DFT results

DFT-PBEsol run on trigonal RbLiTeCl6 (11-20) (P312), slab thickness = 9.9 Å finished: conduction band minimum below the vacuum level = 4.62 eV
DFT (LDA) run on BaPbSn2O6 (Pmm2), neutral O vacancy (site 4 of 4), 40-atom cell, from the pure elements (remark: doubtful: it includes the strain energy of another functional's geometry) finished: formation energy E_f = 4.50 eV
DFT-HSE06 run on CsThS2F (P21/m) finished: calculated bandgap = 3.96 eV
HSEsol run on monoclinic TiAl6 (100) (C2/m), slab thickness = 4.7 Å (remark: doubtful) finished: N(E) within ~0.2 eV of E_F = 0.391 states/eV per atom
PBEsol+DMFT run on Sc2Ni6Si, slab cut parallel to the (0001) plane, roughly 11 angstroms thick, using the ordered phase's crystallographic axes, outermost nickel atoms replaced by platinum finished: calculated bandgap = 0.00 eV
DFT-HSE06 run on Cd2ZnS2Te (Cm), (010) surface, 4.1 Å film finished: calculated bandgap = 3.17 eV
DFT-r2SCAN run on Sr2Ag3In4Sn (P-4m2) finished: N(E) within ~0.4 eV of E_F = 0.387 states/eV per atom
DFT-HSE06 run on tetragonal Pt5AlSi (P4/mmm), gallium substitutional on aluminum, site fraction 1/4 finished: N(E) within ~0.4 eV of E_F = 0.330 states/eV per atom
DFT-PBEsol run on rhombohedral BaB2HfO6 (R-3) finished: calculated largest energy gap near the Fermi level = 4.773 eV, calculated HOMO-LUMO energy gap ΔE_HL = 4.773 eV
DFT-r2SCAN run on cubic VIrAl2 (Fm-3m), platinum substitutional on iridium, site fraction 1/8 finished: energy of substitution = -0.35 eV
DFT-HSE06 run on V3AlC2 (P63/mmc) finished: N(E) within ~0.4 eV of E_F = 0.357 states/eV per atom
HSE06+D3(BJ) run on HfSn3S8 (Pm), neutral S vacancy (site 4 of 8), 24-atom cell, from the pure elements (remark: doubtful: it includes the strain energy of another functional's geometry) finished: formation energy E_f = 2.25 eV
DFT-r2SCAN run on Sc4SnN2S (P-6m2), neutral N vacancy, 32-atom cell, from the pure elements finished: formation energy E_f = 5.08 eV
DFT-HSE06 run on triclinic CsAg3Br6 (P1), neutral silver self-interstitial, periodic cell with 30 atoms finished: calculated largest energy gap near the Fermi level = 2.468 eV
PET-MAD-S 1.6 (machine-learned potential) run on trigonal Y3ZnGa2 (10-10) (P-3m1), slab thickness = 8.6 Å finished: surface energy γ = 1.17 J/m2
DFT (LDA) run on tetragonal ordered Cs0.5Rb0.5NaS (P4mm), lead substitutional on sodium, site fraction 1/8 (remark: doubtful: the moment doesn't fit the electron count, so bands are partly filled on this k-mesh) finished: M_tot per cell = 0.775 μ_B, maximum atom-resolved spin moment = 0.106 μ_B